trigonal Sn3SSe5 [P3m1] by PW91 => effective mass of electrons 0.29 m0
wurtzite BN, +2.4% uniaxial strain along [1-100], other dimensions held by revPBE => effective mass of electrons 0.43 m0
orthorhombic BaSrZr2O6 [Pmm2], +1.5% biaxial strain in the (001) plane, other dimensions held by DFT (PBE) => effective mass of electrons 0.59 m0
Sc2InAlN4 [Cmmm], +2% uniaxial strain along [100] by DFT (PBE) => effective mass of electrons 0.24 m0
monoclinic Ga5AlN6 [Cm], -3.6% uniaxial strain along [010] by DFT-LDA => effective mass of electrons 0.20 m0
orthorhombic Sr2HfZrO6 [Pmm2] by DFT-LDA => effective mass of electrons 0.57 m0
GeSi4 [R3m], -1.5% biaxial strain in the (0001) plane by DFT (PBE) => effective mass of electrons 0.26 m0
orthorhombic Li2AgAuPd2O4 [Pmm2], +2% biaxial strain in the (100) plane, other dimensions held by DFT (PBE) (remark: doubtful: the gap is so narrow that the bands may be inverted) => effective mass of electrons 0.75 m0
GeSi2 [P-3m1], +1% biaxial strain in the (0001) plane by DFT (PBEsol) => effective mass of electrons 0.27 m0
ZrTi2O6 [C2] by DFT-LDA => effective mass of electrons 1.20 m0
rhombohedral BeZnS2 [R3m], +3% biaxial strain in the (0001) plane, other dimensions held by DFT-LDA (remark: doubtful) => effective mass of electrons 0.22 m0
rhombohedral MgCdGeSiO6 [R3] by r2SCAN meta-GGA => effective mass of electrons 0.32 m0
orthorhombic Sc2InAl2N5 [Immm] by DFT-LDA => effective mass of electrons 0.61 m0
Si5GeN8 [Pm], +2.4% uniaxial strain along [010], other dimensions held by DFT-LDA => effective mass of electrons 0.50 m0
cubic Hf3SnO8 [P-43m], at 5 GPa by DFT-LDA => effective mass of electrons 0.91 m0
HfZrS4, freestanding sheet, +2.4% uniaxial strain along a shortest lattice vector, other dimensions held by DFT (PBEsol) => effective mass of electrons 0.41 m0
orthorhombic Ba3Ti2ZrO9 [Cmmm], -1.6% biaxial strain in the (001) plane by revTPSS => effective mass of electrons 0.62 m0
tetragonal BSnN2Cl [I-4m2] by r2SCAN meta-GGA => effective mass of electrons 0.27 m0
monoclinic YGaAlN3 [Cm], +1.5% uniaxial strain along [100] by mBJ => effective mass of electrons 0.79 m0
orthorhombic Pb2ZrTiO6 [Pmm2] by DFT (PBEsol) (remark: doubtful) => effective mass of electrons 1.03 m0
cubic Sn3N4 [I-43d] by PBEsol+D3 => effective mass of electrons 0.15 m0
hexagonal WMoS4 [P-6m2], -1.5% biaxial strain in the (0001) plane by PBE+D3(BJ) => effective mass of electrons 0.50 m0
trigonal Mg3CdZn2Se6 [P3m1], +3.38% shear strain between [1-100] and [0001] by r2SCAN meta-GGA => effective mass of electrons 0.16 m0
In2GaAlSe6 [Cm] by DFT-LDA => effective mass of electrons 0.15 m0